Simulation summary

Q: What does r²SCAN give for Pt$_7$InAs$_2$ [I4/mmm, no. 139]?
A: The B$_0$ is 198 GPa.

Task: estimate the r²SCAN result for Y$_2$Co$_5$Ge$_4$ [Fmmm, no. 69].
Answer: average net Bader charge per Y atom 1.73 e, average net Bader charge per Co atom -0.37 e and average net Bader charge per Ge atom -0.40 e

Task: estimate the r²SCAN+U result for VO(SeO$_3$) [P2$_1$/c, no. 14].
Answer: magnetization M 0.2 Bohr magnetons per atom

Task: estimate the r²SCAN shifted to the HSE06 gap result for NaCaCuF$_6$ [P$\bar{3}$1c, no. 163].
Answer: n$_o$(589 nm) 1.57 and n (E ∥ c, λ = 589 nm) 1.53